Formula & Symmetry & System & Method & Remark & Equilibrium log₁₀[c$_{pair}$/(c$_1$ c$_2$)] in dilute solution at 100 °C (c$_1$ and c$_2$ for unpaired atoms, all concentrations per host atom) & Equilibrium log₁₀[c$_{pair}$/(c$_1$ c$_2$)] in dilute solution at 400 °C (c$_1$ and c$_2$ for unpaired atoms, all concentrations per host atom) \\
\hline
Mo & Im-3m & interstitial C paired with interstitial O, 108-site supercell & PBEsol on rescaled r²SCAN geometries & not checked against measurements; the interaction reaches far, so further shells and periodic images may matter; only an order of magnitude, with no vibrational entropy & 7.1 & 4.3 \\